Calculated properties

| compound | symmetry | functional | energy relative to the C2/m ordering with 65% unlike pairs [meV atom⁻¹] |
|---|---|---|---|
| WSeTe | P-6m2, hexagonal | r²SCAN+D3(BJ) | 16.99 |